Compound & Space group & Functional & Result & expt. \\
\hline
Au8Sc7VS16 & C2/m & r2SCANh & formation energy -1.37 eV/atom & - \\
FeIr3 & I4/mmm & DFT-r2SCAN & density 18.52 g/cm³; energy above competing phases 312 meV/atom; cohesive energy 6.31 eV/atom; states at Fermi level 1.05 per eV per atom & FeIr3 (chengdeite, Pm-3m): density = 19.3 g/cm³ (X-ray density) \\